Simulation summary

| compound | method | remark | valence offset (film less substrate) [eV] | conduction offset (film less substrate) [eV] |
|---|---|---|---|---|
| cubic ZnSe(110)/cubic SrTiO3(110) heterostructure | r²SCAN+rVV10 with HSE06 band edges | - | 2.57 | 1.58 |
| orthorhombic CaZrO3(001)/orthorhombic LaScO3(001) heterostructure | r²SCAN+rVV10 with HSE06 band edges | - | -0.363 | -0.570 |
| I-42d CuInSe2(103) on I-42m Cu2CdGeSe4(103) | r²SCAN+rVV10 with HSE06 band edges | - | -0.0315 | -0.118 |
| NaCl-type NaI(100)/cubic ZnTe(110) heterostructure | r²SCAN+rVV10 with HSE06 band edges | - | -1.30 | 1.14 |
| cubic CaO(100)/tetragonal BaSrTi2O6(110) [perovskite (100)] heterostructure | r²SCAN+rVV10 with HSE06 band edges | - | -0.769 | 1.24 |
| trigonal Li2ZrF6(10-10)/tetragonal CaMoO4(101) heterostructure | r²SCAN+rVV10 with HSE06 band edges | - | -3.42 | 0.748 |
| Pnma NaMgF3(001) on R3c LiTaO3(11-20) | r²SCAN+rVV10 with HSE06 band edges | - | -2.47 | 1.89 |
| R-3m NaInSe2(10-14) on R-3m KErS2(10-14) | r²SCAN+rVV10 with HSE06 band edges | 4f levels left out | 0.678 | -0.740 |
| tetragonal SnO2(110)/cubic NaCl(110) heterostructure | r²SCAN+rVV10 with HSE06 band edges | - | -0.108 | -3.94 |
| B1 KF(100)/orthorhombic Li2PdO2(001) heterostructure, coincidence cell 2 | r²SCAN+rVV10 with HSE06 band edges | - | -4.53 | 0.628 |
| tetragonal SnF4(001)/tetragonal Ga2AsP(100) [zincblende (110)] heterostructure, coincidence cell 2 | r²SCAN+rVV10 with HSE06 band edges | - | -5.34 | -1.55 |
| hexagonal BN(0001)/cubic BeSe(110) heterostructure | r²SCAN+rVV10 with HSE06 band edges | - | 0.0975 | 2.28 |
| tetragonal CuAlS2(110)/rhombohedral LaAlO3(11-20) heterostructure | r²SCAN+rVV10 with HSE06 band edges | - | 2.50 | 0.390 |
| α-CaF2(110)/mullite-type Bi2Al4O9(010) heterostructure | r²SCAN+rVV10 with HSE06 band edges | - | -2.11 | 3.53 |
| Fm-3m BaSe(100) on P-421m BaS3(100), fit 2 | r²SCAN+rVV10 with HSE06 band edges | - | 0.398 | 0.614 |
| cubic SiC2N4(111)/trigonal SrMg2N2(0001) heterostructure | r²SCAN+rVV10 with HSE06 band edges | - | -2.41 | 0.211 |
| I41/amd HfSiO4(100) on F-43m InP(110) | r²SCAN+rVV10 with HSE06 band edges | - | -3.45 | 2.46 |
| trigonal La2O3(01-11)/cubic BeSe(110) heterostructure | r²SCAN+rVV10 with HSE06 band edges | - | -0.870 | 1.07 |
| hexagonal MoTe2(0001)/cubic ZrO2(111) heterostructure | r²SCAN+rVV10 with HSE06 band edges | - | 2.21 | -1.58 |
| cubic BaO(100)/orthorhombic Rb2S3(010) heterostructure | r²SCAN+rVV10 with HSE06 band edges | - | 0.0942 | 0.926 |
| cubic RbCl(100)/hexagonal BaNiO3(11-20) heterostructure | r²SCAN+rVV10 with HSE06 band edges | - | -0.573 | 2.52 |
| monoclinic V2O5(001)/tetragonal ScVO4(100) heterostructure | r²SCAN+rVV10 with HSE06 band edges | - | -1.69 | -3.00 |
| tetragonal LiOH(001)/tetragonal BaSrTi2O6(110) [perovskite (100)] heterostructure | r²SCAN+rVV10 with HSE06 band edges | - | -1.09 | 1.79 |
| orthorhombic SrGd2O4(001)/tetragonal SnO2(110) heterostructure | r²SCAN+rVV10 with HSE06 band edges | 4f levels left out | 1.79 | 4.03 |